Computed values

We ran r²SCAN on SrNdAl3O7 (space group Cmm2) and found that its density of states effective mass for electrons is 0.49 m₀, its effective conduction band density of states (300 K) is 8.5e+18 per cm³, its energy separation between the two lowest conduction bands is 0.70 eV, its effective mass of holes is 5.5 m₀, its m_h* (DOS) is 6.4 m₀ and its valence-band effective DOS at 300 K is 4e+20 per cm³.